Formula	Symmetry	Case	Functional	Remark	Result
tetragonal CuNi₂Zn₃	P4/mmm	-	DFT (PBEsol)	-	lowest optical phonon at the zone centre (negative if imaginary) 108.0 cm⁻¹
Ga4Te2SeS	P3m1	Zn substituting for Ga (site 4 of 4), 1 in 16	DFT-LDA	doubtful: it includes the strain energy of another functional's geometry	substitution energy 0.60 eV
Ni₂Pt	-	(001) film, about 12 Å thick ({110} on the underlying cubic axes), with Pd for the outermost Ni	r2SCAN meta-GGA	-	magnetic moment 0.57 μB per atom
rhombohedral KO₂Sc	R3̄m	(112̄0) face, 4.8 Å film	SevenNet-l3i5 (machine-learned potential)	-	surface energy 1.08 J/m²
orthorhombic Mg₄O₅Zn	Immm	(001) face, 22.6 Å film	HSE06@PBE	-	ionization energy 5.98 eV
monoclinic Cd₂MgTe₄Zn	Cm	(010) face, 4.6 Å film	PBE0@PBE	-	electron affinity 2.79 eV
hexagonal Al₃LaMg₂	P6/mmm	Au substitutional on Mg (AuMg), 1 in 12	DFT (PBEsol)	-	lattice constant a 5.682 Å; lattice constant c 4.558 Å; mean distance from the doped site to its 6 nearest neighbours 2.753 Å; change in volume per atom -1.195 %
FeSi-type osmium monosilicide	P2₁3	(001) face, 4.8 Å film	DFT (PBEsol)	doubtful: it includes the strain energy of another functional's geometry	surface energy 2.75 J/m²
MgP2SnS6	-	Si substituting for P in a sheet, 1 in 6	HSE06 hybrid DFT	-	electron affinity 5.86 eV
hexagonal Hf₅Zr	P6̄m2	(112̄0) face, 9.5 Å film	r2SCAN meta-GGA	-	work function 3.16 eV
Ru2Rh3NiAl6	Pmmm	-	DFT (PBE)	-	lattice constant a 3.034 Å; lattice constant b 4.184 Å; lattice constant c 12.59 Å; density 7.602 g/cm³; mean distance to the nearest neighbour 2.555 Å; mean distance from Ru to its 8 nearest neighbours 2.586 Å
orthorhombic AlCu	Pmmn	(001) face, 10.3 Å film	PBE+D4	doubtful: it includes the strain energy of another functional's geometry	surface energy 1.81 J/m²